DFT results

Q: What does PET-OMat-S (machine-learned potential) give for O3 Sr1 Zr1 (R-3)?
A: The G_Hill is 47.09 GPa, the isotropic Young's modulus in the Voigt–Reuss–Hill (VRH) scheme is 124.0 GPa, the elastic stiffness c11 is 216.0 GPa, the elastic stiffness c12 is 110.0 GPa, the elastic stiffness c13 is 66.34 GPa and the elastic stiffness c33 is 140.3 GPa.
When O3 Sr1 Zr1 (perovskite, Pnma) is measured, the Young's modulus is 169.5 GPa (ceramic, pressureless sintered, nanoindentation).

Task: estimate the PET-OMAD-S (machine-learned potential) result for Mo2 P1 (I4/mcm).
Answer: G_Hill 96.16 GPa, isotropic Young's modulus in the Voigt–Reuss–Hill (VRH) scheme 256.1 GPa, elastic stiffness c11 440.1 GPa, elastic stiffness c12 211.4 GPa, elastic stiffness c13 182.3 GPa and elastic stiffness c33 304.9 GPa